Task: estimate the PBE+D3(BJ) result for zinc germanium nitride (ZnGeN$_{2}$) (No. 160) (remark: doubtful: it includes the strain energy of another functional's geometry).
Answer: energy of formation -0.08 eV per atom

Task: estimate the PBEsol result for a sheet of ReTe2.
Answer: mean distance to the nearest neighbour 2.676 Å, height between the outermost atoms 3.288 Å, lattice constant a 3.657 Å and mean distance from the Re site to its 6 nearest neighbours 2.676 Å

Task: estimate the r2SCAN+D3(BJ) result for TiReSe$_{3}$Te (No. 156) (at a pressure of 6 GPa).
Answer: volume 20.4 Å³ per atom

Task: estimate the PET-OMat-S (machine-learned potential) result for GeSi4C5 (I-4m2).
Answer: lowest optical phonon at the zone centre (negative if imaginary) 179.2 cm⁻¹